Computed values

r²SCAN+rVV10 gives WSe2 in P-6m2 (under 1.5 GPa pressure) a lattice parameter a of 3.288 Å, a lattice parameter c of 19.87 Å, a mass density of 9.150 g/cc, a mean distance to the closest neighbouring atom of 2.528 Å, a smallest first-neighbour distance of tungsten of 2.528 Å and a largest W–ligand distance in the first coordination shell of 2.529 Å. In experiments on WSe2 (P63/mmc) at ambient pressure, the density is 9.2 g/cm³. PET-OMat-S (machine-learned potential) predicts that Cr3GaC2 in P63/mmc (-0.5% uniaxial strain along [11-20]) has an E(ε) − E(0) of 0.203 meV per atom and a uniaxial normal stress (compression negative) of -1.299 GPa. r2SCAN gives HgNiPtTi in I-4m2 a mass density of 13.68 g/cc, a mean distance to the closest neighbouring atom of 2.764 Å, a lattice parameter a of 3.993 Å, a lattice parameter c of 7.647 Å and an average distance from the Hg site to its 12 nearest neighbors of 2.784 Å. r2SCAN gives LaGeO2Br in I4mm a mass density of 5.512 g/cc, a mean distance to the closest neighbouring atom of 2.418 Å, a lattice parameter a of 3.941 Å, a lattice parameter c of 12.54 Å and an average distance from the Ge site to its 4 nearest neighbors of 2.164 Å. HSE06@PBE predicts that ZnGaAlSe4 in I-4 (on the lattice of ZnGaAlS4) has a computed bandgap of 3.07 eV. LDA gives NbWMn2 in Fm-3m a density of states within about 0.4 eV of the Fermi energy of 1.370 states/eV per atom. r2SCAN predicts that Pt3Rb2S4 in Fmmm has a directional harmonic mean hole mass ⟨1/m_h*⟩⁻¹ of 0.991 m_0. SevenNet-0 (machine-learned potential) gives BAl2N2As in P3m1 an E_form of -0.82 eV per atom. PBEsol predicts that RuCrP in Pnma (+2.4% (001) biaxial strain, out-of-plane dimension fixed) has a highest spin magnetic moment among all atomic sites of 2.570 μ_B, an E(ε) − E(0) of 19.32 meV per atom and a mean in-plane normal stress in the tension-positive convention of 9.775 GPa. r2SCAN predicts that Ni4Pt4RuFe in P4mm has a density of states within about 0.2 eV of the Fermi energy of 0.973 states/eV per atom, a spin polarisation of the electronic states near the Fermi level of -42.02 % and a highest spin magnetic moment among all atomic sites of 3.114 μ_B. PET-MAD-S 1.6 (machine-learned potential) gives VLiTe2 in P6_3/mmc (keeping the LiNbTe2 lattice) an elastic stiffness constant C44 of 24.73 GPa, a Poisson's ratio (Voigt–Reuss–Hill average) of 0.194, a v_L (polycrystal) of 3.697 km s⁻¹, a transverse acoustic velocity v_T in polycrystalline form of 2.279 km s⁻¹ and a Debye temperature from elastic constants of 263.6 K. PBEsol gives HfAl2F8 in C2/m (+2% biaxial strain in the (010) plane) a cell volume per atom of 14.1 Å³ per atom.